First-principles data

Within r2SCAN+rVV10, the reaction O-H* + Hf(NEtMe)4 → O-Hf(NEtMe)3* + HNEtMe (Hf(NEtMe)4 = tetrakis(ethylmethylamido)hafnium) at a full inhibitor layer of (dimethylamino)trimethylsilane (bound by SiMe3(NMe2) + H* → SiC3H9* + C2H7N; 2.5 per nm²) on a-HfO2 (6.7 OH/nm²) (slab cell with a surface area of 1.19 nm²) (remark: not checked against measurements; a surface atom is drawn up, over an unknown barrier; from a constrained structure, not a true saddle; one patch of a glass that a learned potential made; the top may be a constrained point on the way into the layer) is found to have a transition-state energy (relative to the separated reactants) of 0.68 eV, an activation barrier (from the adsorbed state) of 1.65 eV and a shift of the transition-state energy by the inhibitor (inhibited less uninhibited surface, each at its best site) of 2.83 eV.
Within ωB97M-V//r2SCAN+rVV10, the reaction [C2H3O2]* + Hf(NEtMe)4 → NEtMe* + [C2H3O2]Hf(NEtMe)3 (Hf(NEtMe)4 = tetrakis(ethylmethylamido)hafnium) at a full inhibitor layer of acetic acid (bound by AcOH + OH* → C2H3O2* + H2O; 3.4 per nm²) on amorphous SiO2 with 4.1 OH per nm² (1.45 nm² cell) (remark: not checked against measurements; an unconfirmed saddle; one patch of a glass that a learned potential made; the slab has a lower form) is found to have a transition-state energy (relative to the separated reactants) of -0.51 eV and an activation barrier (from the adsorbed state) of 0.57 eV.
Within rev-vdW-DF2//r2SCAN+rVV10, the reaction HfI4 → HfI4* (between the inhibitors) at a full inhibitor layer of 3-hexyne (bound by hexyne → C6H9* + ½ H2; 3.2 per nm²), less one molecule per cell, on clean (0001) facet of Ru (slab cell with a surface area of 1.57 nm²) (remark: not checked against measurements; the inhibitors move aside, over an unknown barrier; the top may be a constrained point on the way into the layer) is found to have a transition-state energy (relative to the separated reactants) of 0.00 eV and an activation barrier (from the adsorbed state) of 0.46 eV.
The reaction Hf(NMe2)4 → C8H23HfN4* + H* (by C-H scission; Hf(NMe2)4 = tetrakis(dimethylamido)hafnium) at a full inhibitor layer of (dimethylamino)trimethylsilane (bound by SiMe3(NMe2) → SiC5H14N* + ½ H2; 2.0 per nm²) on clean (110) facet of Mo (slab cell with a surface area of 1.54 nm²) was studied in r2SCAN+rVV10 (remark: not checked against measurements; an unconfirmed saddle; the inhibitors move aside, over an unknown barrier), where its transition-state energy (relative to the separated reactants) equals 0.44 eV, its activation barrier (from the adsorbed state) equals 1.07 eV and its shift of the transition-state energy by the inhibitor (inhibited less uninhibited surface, each at its best site) equals 3.68 eV.
The reaction N-H* + Ru(tmm)(CO)3 → N-Ru(CO)3(tmm·H)* (Ru(tmm)(CO)3 = tricarbonyl(trimethylenemethane)ruthenium) at a full inhibitor layer of CF3COOH (bound by CF3COOH + NH2* → C2O2F3* + NH3; 3.4 per nm²) on amorphous Si3N4 with surface densities of 4.3 NH2 and 4.3 NH per nm² (slab cell with a surface area of 1.16 nm²) was studied in optB88-vdW//r2SCAN+rVV10 (remark: not checked against measurements; from a constrained structure, not a true saddle; its edge-sharing tetrahedra may be unusually reactive; one patch of a glass that a learned potential made; the slab has a lower form; the true top may be higher), where its transition-state energy (relative to the separated reactants) equals 1.37 eV, its activation barrier (from the adsorbed state) equals 2.11 eV and its shift of the transition-state energy by the inhibitor (inhibited less uninhibited surface, each at its best site) equals 1.24 eV.
Within r2SCAN+rVV10, the reaction RuCp2 → C10H9Ru* + H* (by C-H scission, on the surface's metal atoms; RuCp2 = bis(cyclopentadienyl)ruthenium) at a full inhibitor layer of butanal (bound by butanal → C4H7O* + ½ H2; 5.6 per nm²) on bare TiN(100) surface (slab cell with a surface area of 1.78 nm²) (remark: not checked against measurements; from a constrained structure, not a true saddle) is found to have a transition-state energy (relative to the separated reactants) of 5.11 eV, an activation barrier (from the adsorbed state) of 5.74 eV and a shift of the transition-state energy by the inhibitor (inhibited less uninhibited surface, each at its best site) of 4.37 eV.
Within rev-vdW-DF2//r2SCAN+rVV10, the reaction MoCl5 → MoCl4* + Cl* at a full inhibitor layer of 3-hexyne (bound by hexyne → C6H9* + ½ H2; 2.7 per nm²) on bare Cu(111) (1.48 nm² cell) (remark: not checked against measurements; from a constrained structure, not a true saddle; the inhibitors move aside, over an unknown barrier) is found to have a transition-state energy (relative to the separated reactants) of -1.64 eV and a shift of the transition-state energy by the inhibitor (inhibited less uninhibited surface, each at its best site) of 0.75 eV.
Within rev-vdW-DF2//r2SCAN+rVV10, the reaction Hf(NMe2)4 → C8H23HfN4* + H* (by C-H scission; Hf(NMe2)4 = tetrakis(dimethylamido)hafnium) at a full inhibitor layer of (diethylamino)trimethylsilane (bound by SiMe3(NEt2) → SiC7H18N* + ½ H2; 2.0 per nm²) on clean (110) facet of W (slab cell with a surface area of 1.48 nm²) (remark: not checked against measurements; an unconfirmed saddle; the inhibitors move aside, over an unknown barrier) is found to have a transition-state energy (relative to the separated reactants) of 0.82 eV and a shift of the transition-state energy by the inhibitor (inhibited less uninhibited surface, each at its best site) of 3.86 eV.
Within rev-vdW-DF2//r2SCAN+rVV10, the reaction [C6H6N]* + Mo(PhEt)2 → [C6H6N]Mo(PhEt)* + PhEt (Mo(PhEt)2 = bis(ethylbenzene)molybdenum) at a full inhibitor layer of aniline (bound by aniline + OH* → C6H6N* + H2O; 4.5 per nm²) on a-Al2O3 (7.2 OH/nm²) (slab cell with a surface area of 1.11 nm²) (remark: not checked against measurements; from a constrained structure, not a true saddle; one patch of a glass that a learned potential made; the slab has a lower form) is found to have a transition-state energy (relative to the separated reactants) of 3.67 eV.
The reaction [C4H9S]* + HfCl4 → Cl* + [C4H9S]HfCl3 at a full inhibitor layer of butanethiol (bound by BuSH → C4H9S* + ½ H2; 6.1 per nm²), less one molecule per cell, on clean (0001) facet of Co (slab cell with a surface area of 1.47 nm²) was studied in rev-vdW-DF2//r2SCAN+rVV10 (remark: not checked against measurements; from a constrained structure, not a true saddle; the products lie above the transition state; the top may be a constrained point on the way into the layer), where its transition-state energy (relative to the separated reactants) equals 0.41 eV.